Calculated properties

[PET-OMat-S (machine-learned potential)] C1 Ta2 Zr1 (Cmmm), (001) plane strained biaxially by -1%: volume per atom = 16 Å3/atom
[SCAN] Bi1 Ca2 Na2 Sb1 (P4mm): volume per atom = 35 Å3/atom
[rVV10] NiO (Fm-3m) (remark: not the ground state): D(E) averaged from about 0.4 eV below to about 0.4 eV above EF = 0.480 states/eV per atom, spin polarisation of the electronic states near the Fermi level = -6.24 %, highest zone-center phonon frequency of the computed cell = 364.9 1/cm, maximum local spin moment = 1.516 μB [experiment: ordered moment = 2 μB (for Ni, bulk)]
[SevenNet-l3i5+D3(BJ) (machine-learned potential)] As2 Ga7 P5 (R3m): volume per atom = 21 Å3/atom
[r²SCAN] In2PSb (Pmn21): volume per atom = 30 Å3/atom
[PET-OMat-S+D3(BJ) (machine-learned potential)] H1 I1 Te1 Ti1 (R3m): Voigt–Reuss–Hill shear modulus = 27.62 GPa, modulus of elasticity (Hill average) = 68.37 GPa, elastic stiffness constant C11 = 136.6 GPa, elastic stiffness constant C12 = 44.30 GPa, elastic stiffness constant C13 = 10.00 GPa, elastic stiffness constant C33 = 49.98 GPa
[HSE12s] Cu1 Li2 (I4/mmm): wavenumber of the lowest-lying optical phonon at the Brillouin zone centre (negative if imaginary) = 207.6 1/cm
[HSE12] Mg2NH (R-3m): theoretical energy band gap = 3.6 eV
[r²SCAN] Al3 Ga2 O8 (C2/m), (010) plane strained biaxially by +1% (remark: without LO-TO splitting): highest-frequency Γ mode without LO–TO splitting = 771 1/cm
[r²SCAN] Cu1 Na5 Sb2 (R-3m): volume per atom = 26 Å3/atom
[r2SCAN+rVV10] L12 MnZn3 (Pm-3m) (remark: not the ground state): D(E) averaged from about 0.2 eV below to about 0.2 eV above EF = 0.468 states/eV per atom, mean carrier speed at the Fermi energy = 6.677 10⁵ m/s, spin polarisation of the electronic states near the Fermi level = -43.15 %, maximum local spin moment = 3.598 μB [experiment: MnZn3 (α): ordered moment = 2.5 μB (for Mn, neutron diffraction)]
[PET-OMat-S (machine-learned potential)] Ag1 Ga1 Se4 Si1 (I-4): volume per atom = 26 Å3/atom
[HSE06+D3] In1 S3 Sc1 (P21/m), +0.75% strain applied along the [010] axis: lattice parameter a = 6.464 Å, lattice parameter b = 3.876 Å, c = 10.02 Å, density ρ = 3.428 g/cm³, average nearest-neighbor distance ⟨dNN⟩ = 2.461 Å, minimum distance from In to its nearest neighbors = 2.382 Å
[PBEsol+DMFT] Ni2Ga2Pb (P-3m1): maximum dynamically screened moment of a d shell in the paramagnetic state = 0.006 μB, max. d-shell μ_inst = 0.954 μB, quasiparticle mass enhancement factor m*/mb = 1.166
[PET-OMAD-S (machine-learned potential)] Ge2 Nb1 Ti3 (I4mm) (remark: without LO-TO splitting): highest-frequency Γ mode without LO–TO splitting = 341 1/cm
[vdW-DF-C09] tetragonal CHN, under 4.5 GPa pressure (remark: without LO-TO splitting): highest-frequency Γ mode without LO–TO splitting = 2743 1/cm